Crystal & Space group & System & Theory & Result \\
\hline
LaNiBN & P4/nmm & - & r2SCAN & magnetic moment 0.00 Bohr magnetons per atom \\
Y4GaN3 & P63/mmc & (0001) surface & r2SCAN+rVV10 & surface energy 1.80 J/m^2 \\
CdZnTe2 & I-42d & (110) surface & the study of adsorption in HSE06 (starting from r2SCAN+rVV10's structures) & adsorption energy E$_{ads}$ of O at the HSE06 level 2.13 eV; adsorption energy E$_{ads}$ of S at the HSE06 level 0.79 eV; E$_{ads}$(O) − E$_{ads}$(S) (HSE06) 1.35 eV \\
Mo$_7$TeF$_{48}$ & Immm & - & HSE06+D3 & computed E$_g$^dir 6.14 eV; ρ 2.83 g/cm3; decomposition energy ΔE$_d$ (compound minus competing phases) 21 meV per atom \\